1. B1 Hf3 N2 (space group Immm): DFT-r2SCAN shear modulus of elasticity 181 GPa, Young modulus 434 GPa
2. Mg2 Si2 Te1 Y2 (space group R3m): r2SCAN+rVV10 shear modulus of elasticity 19 GPa, Young modulus 52 GPa
3. BiAlTeO6 (space group P312): DFT-r2SCAN shear modulus of elasticity 77 GPa, Young modulus 199 GPa
4. Mn4 Ni1 Sb4 (space group I4/m): DFT-r2SCAN shear modulus of elasticity 20 GPa, Young modulus 52 GPa
5. Cu7 Mg6 (space group R-3m): DFT-r2SCAN shear modulus of elasticity 32 GPa, Young modulus 86 GPa
6. H2 Na1 O4 Sb1 (space group C2/c): r2SCAN+rVV10 shear modulus of elasticity 27 GPa, Young modulus 70 GPa
7. C3 Sc3 Ta1 (space group I4_132): r2SCAN+rVV10 shear modulus of elasticity 119 GPa, Young modulus 283 GPa
8. RbNaTiGeO5 (space group Cmme): DFT-r2SCAN shear modulus of elasticity 35 GPa, Young modulus 93 GPa
9. Be2 Se1 Te1 (space group Pca2_1): r2SCAN+rVV10 shear modulus of elasticity 49 GPa, Young modulus 119 GPa
10. BaNiO2 (space group Cmcm): r2SCAN+U+rVV10 shear modulus of elasticity 35 GPa, Young modulus 94 GPa
11. Ba2 Hf1 O6 Sn1 (space group Fm-3m): r2SCAN+rVV10 shear modulus of elasticity 106 GPa, Young modulus 264 GPa
12. K2VSeO5F (space group P21/c): DFT-r2SCAN shear modulus of elasticity 8 GPa, Young modulus 21 GPa
13. LaY3Hf3N8 (space group Cmc21): DFT-r2SCAN shear modulus of elasticity 108 GPa, Young modulus 271 GPa
14. Ga4 Ni1 (space group I4/mmm): DFT-r2SCAN shear modulus of elasticity 20 GPa, Young modulus 55 GPa
15. Cs2Rb11Ag2P5 (space group P63/mmc): r2SCAN+rVV10 shear modulus of elasticity 5 GPa, Young modulus 15 GPa
16. Co5 Ge7 Rh16 (space group P4/mmm): DFT-r2SCAN shear modulus of elasticity 83 GPa, Young modulus 219 GPa